{"formula": "Br4Cl2ReTl2", "sg": "#12", "xc": "HSE06", "calculated electronic band gap [eV]": 2.4}
{"formula": "CGa2Ti6", "sg": "#123", "xc": "r2SCAN", "calculated electronic band gap [eV]": 0.0}